Compound	Symmetry	System	Functional	Remark	Trap level Et − Ev (−2/+4) [eV]	Trap depth Ec − Et (−2/+4) [eV]
ferroelectric lithium tantalate	#161	C_O	DFT-HSE06	the host's gap is unsure	3.55	1.94